{"compound": "interstitial H near the interface of Al2O3 on In-terminated InAs(001)", "system": "2.0 Å into the InAs from interface 2, the lower cation-terminated (001) face of InAs against Al2O3, bonded to 1 As at charge +1, bonded to 1 In at charge -1", "method": "HSE06 hybrid DFT", "remark": "one site in one model; one charge is only metastable; this method missed its lab check; includes rebonding", "vertical level above valence band of InAs (charge -1 to 0) [eV]": -0.24, "relaxation energy after the vertical transition (charge -1 to 0) [eV]": 0.70, "mass-weighted displacement ΔQ between the charge states (0/-1) [amu^½ Å]": 9.9}